Computed values

| compound | symmetry | case | method | remark | work function φ [eV] | expt. |
|---|---|---|---|---|---|---|
| Ba3Al2Si2 | No. 71 | (010) facet, 5.0 Å thick | PBEsol | - | 2.1 | - |
| rock-salt EuO | - | (110) facet, 8.8 Å thick | r2SCAN | - | 2.5 | EuO (Fm-3m): work function 1.8 eV |
| TiNiSi2 | Pmn21 | (100) surface, 7.6 Å film | PBEsol | - | 4.3 | - |
| BeFeNiSi | No. 216 | (110) facet, 9.5 Å thick | PBEsol | doubtful | 5.1 | - |
| W2MoS3Se3 | - | phosphorus substituting for selenium (P(Se)) (site 3 of 3) in a sheet, 11.1% P doping | LDA | doubtful | 5.7 | - |
| Si2CGe | No. 156 | (11-20) facet, 5.2 Å thick | PBE | - | 4.6 | - |
| Sn2CGe | No. 156 | (11-20) facet, 5.9 Å thick | PBE | - | 4.1 | - |
| ordered Ta0.5Nb0.5Se4 | No. 89 | (100) facet, 17.7 Å thick | PBE | - | 5.3 | - |
| CuNi3I8 | No. 12 | two-dimensional crystal, 2L | r2SCAN+rVV10 | - | 5.7 | - |
| β-W | - | (111) facet, 6.9 Å thick | r2SCAN | - | 4.4 | W (Im-3m): work function 4.38 eV (single crystal, (111) face, from Richardson plot, thermionic emission) |
| Ni2GeSi | P21/m | (010) surface, 10.1 Å film | PBEsol | - | 4.8 | - |
| Fe3Al2Si3 | P-1 | (010) surface, 11.8 Å film | LDA | - | 4.9 | - |
| TaMoS4 | - | antimony substituting for molybdenum (Sb(Mo)) in a sheet, 16.7% Sb doping | PBEsol | - | 5.8 | - |
| ordered W0.5Mo0.5Si2 | - | (100) surface slab, film thickness ca. 8 Å, Miller indices {001} in the underlying tetragonal lattice, Al substitution at the outermost Si positions | PBE | - | 3.3 | - |
| CoNiAl2 | No. 26 | (010) facet, 9.8 Å thick | revPBE | - | 3.9 | - |
| Ru2NiCu | R-3m | (11-20) surface, 5.2 Å film | PBEsol | - | 4.6 | - |